Computed values

Q: What does DFT-LDA give for an α-In2Se3-type monolayer of Ga2Se3 (at +4% biaxial strain, in a form with sixfold metals and the middle anion moved along a lattice vector, on the polar form's lattice) (remark: not checked against measurements)?
A: The ΔE relative to the polar phase is 34.04 meV per 5-atom cell.

Task: estimate the DFT (PBEsol) result for monolayer In2Se3 with the α-In2Se3-type structure (at -4% biaxial strain, in a form with sixfold metals and the middle anion moved along a lattice vector, on the polar form's lattice) (remark: not checked against measurements).
Answer: ΔE relative to the polar phase -103.37 meV per 5-atom cell